{"compound": "W3Hg", "space_group": "Pm-3n, cubic", "method": "SevenNet-0 (machine-learned potential)", "remark": "without LO-TO splitting", "highest Γ-point phonon frequency [1/cm]": 243}
{"compound": "cesium hexafluoroiodate(V) (CsIF6)", "space_group": "R-3, rhombohedral", "method": "hybrid DFT (HSE06)", "calculated smallest valence-to-conduction band gap at the same k-point [eV]": 5.100}
{"compound": "La2InGa3Al4", "space_group": "Amm2, orthorhombic", "method": "hybrid DFT (HSE06)", "V/N [Å^3/atom]": 21.4}
{"compound": "Rb2ZrClI3Br2", "space_group": "Cm, monoclinic", "system": "+3% [001] uniaxial strain", "method": "DFT (PBEsol)", "V/N [Å^3/atom]": 37.7}
{"compound": "Na4ZnAs2", "space_group": "R-3m, rhombohedral", "method": "DFT (PBEsol)", "CBM effective mass [m₀]": 0.15}
{"compound": "Na2Pd3O4", "space_group": "Immm", "system": "-1% uniaxial strain along [001]", "method": "MACE-MPA-0 (machine-learned potential)", "remark": "without LO-TO splitting", "highest Γ-point phonon frequency [1/cm]": 519}
{"compound": "Be2Hg4TeSe5", "space_group": "Cm, monoclinic", "system": "ε_biax = -3% in the (001) plane", "method": "PET-OMAD-S+D3(BJ) (machine-learned potential)", "V/N [Å^3/atom]": 23.1}
{"compound": "BaNiSn3", "space_group": "I4mm, tetragonal", "method": "DFT (r2SCAN)", "density of electronic states g(E) within roughly 0.2 eV on either side of the Fermi level [states/eV per atom]": 0.364}
{"compound": "Ge4Si3C", "space_group": "P3m1, trigonal", "method": "MS2", "E_form [eV per atom]": 0.36}
{"compound": "SrHfAu2", "space_group": "P4/mmm, tetragonal", "system": "fixed SrHfPd2 cell", "method": "r²SCAN+rVV10", "density of electronic states g(E) within roughly 0.2 eV on either side of the Fermi level [states/eV per atom]": 0.672}
{"compound": "Li2PbS3", "space_group": "Imm2, orthorhombic", "method": "DFT (PBEsol)", "Debye temperature from elastic wave velocities [K]": 197.6}
{"compound": "AgH4MoNO4", "space_group": "I-4, tetragonal", "method": "HSE06+D3", "calculated smallest valence-to-conduction band gap at the same k-point [eV]": 4.922}
{"compound": "Ca4Pt", "space_group": "Pm-3m", "system": "on the lattice of Ca4Ni", "method": "hybrid DFT (HSE06)", "density of electronic states g(E) within roughly 0.2 eV on either side of the Fermi level [states/eV per atom]": 0.505}
{"compound": "Nb2AuC", "space_group": "R-3m, rhombohedral", "system": "ε_biax = +0.5% in the (10-10) plane", "method": "hybrid DFT (HSE06)", "density of electronic states g(E) within roughly 0.2 eV on either side of the Fermi level [states/eV per atom]": 0.404, "Fermi-surface average of vF [10⁵ m/s]": 5.901, "strain energy per atom [meV atom⁻¹]": 0.891, "direction-averaged in-plane stress σip (positive for tension) [GPa]": 1.938}
{"compound": "B19 TiPd", "space_group": "Pmma, orthorhombic", "system": "ε_biax = +2.4% in the (100) plane", "method": "BEEF-vdW", "remark": "without LO-TO splitting", "highest Γ-point phonon frequency [1/cm]": 226}
{"compound": "Zr3GaC", "space_group": "Pm-3m, cubic", "method": "HSE03", "νH": 0.257, "polycrystalline longitudinal sound velocity [km s⁻¹]": 6.305, "transverse wave speed cT in a polycrystalline solid [km s⁻¹]": 3.607, "Debye temperature from elastic wave velocities [K]": 454.7}
{"compound": "barium hexafluorostannate (BaSnF6)", "space_group": "Cmme, orthorhombic", "method": "DFT (LDA)", "calculated smallest valence-to-conduction band gap at the same k-point [eV]": 4.487}
{"compound": "SrZn2", "space_group": "I41/amd", "method": "DFT (PBEsol)", "basal-plane ρe-ph at room temperature [micro-ohm cm]": 27.48, "phonon-induced electrical resistivity in the c direction at room temperature [micro-ohm cm]": 31.84, "EPC constant λ": 0.536, "electron mean free path at room temperature [nm]": 5.120}
{"compound": "InAl3P2As2", "space_group": "Cmm2, orthorhombic", "method": "DFT (PBEsol)", "V/N [Å^3/atom]": 22.8}
{"compound": "Li2BeGeSe4", "space_group": "I-4, tetragonal", "method": "SCAN0", "calculated smallest valence-to-conduction band gap at the same k-point [eV]": 4.110}
{"compound": "Hf2RhCu", "space_group": "P4/mmm, tetragonal", "method": "hybrid DFT (HSE06)", "calculated bandgap energy [eV]": 0.00}
{"compound": "InWN3", "space_group": "R3c, rhombohedral", "system": "fixed YWN3 cell", "method": "DFT (r2SCAN)", "remark": "without LO-TO splitting", "highest Γ-point phonon frequency [1/cm]": 922}
{"compound": "Sc2SnO2", "space_group": "I4/mmm, tetragonal", "method": "optB86b-vdW", "density of electronic states g(E) within roughly 0.4 eV on either side of the Fermi level [states/eV per atom]": 0.161}
{"compound": "HP3-silicon disulfide", "method": "DFT (PBEsol)", "min. optical phonon freq. at Γ (imag. as negative) [1/cm]": 114.5, "average high-frequency dielectric constant": 5.508, "n_avg (long-wavelength limit, mean over directions)": 2.347, "linear birefringence (e-ray index minus o-ray index)": 0.026}
{"compound": "Mg4Se3O", "space_group": "P-43m, cubic", "method": "r²SCAN0", "calculated bandgap energy [eV]": 3.00}
{"compound": "La2PbSnO6", "space_group": "R-3, rhombohedral", "method": "evGW@r²SCAN", "calculated smallest valence-to-conduction band gap at the same k-point [eV]": 4.549}
{"compound": "GaAl4N5", "space_group": "Immm", "system": "+3% uniaxial strain along [010], other dimensions held", "method": "DFT (PBEsol)", "strain energy per atom [meV atom⁻¹]": 8.931, "uniaxial tensile stress (negative in compression) [GPa]": 10.79}
{"compound": "BaVNiP2", "space_group": "I-4m2, tetragonal", "method": "DFT (PBEsol)", "remark": "without LO-TO splitting", "highest Γ-point phonon frequency [1/cm]": 419}
{"compound": "Gd2YAg2Al", "space_group": "I4mm, tetragonal", "method": "hybrid DFT (HSE06)", "density of electronic states g(E) within roughly 0.4 eV on either side of the Fermi level [states/eV per atom]": 0.551, "degree of spin polarisation around EF [%]": 16.47, "largest atomic spin magnetic moment [μ_B]": 7.250, "formation energy referenced to the P4/mmm phases of Y3Ag2Al and Gd3Ag2Al [meV atom⁻¹]": 1.122}
{"compound": "Mg2HfTiO6", "space_group": "R3, rhombohedral", "system": "-0.75% [0001] uniaxial strain", "method": "DFT (r2SCAN)", "average strain perpendicular to the loading direction [%]": 0.175}
{"compound": "HfZrTa2Si2", "space_group": "Fmm2", "method": "hybrid DFT (HSE06)", "calculated bandgap energy [eV]": 0.00}
{"compound": "TiTe3", "space_group": "P4/mmm", "method": "hybrid DFT (HSE06)", "net magnetic moment μ [Bohr magnetons per atom]": 0.46}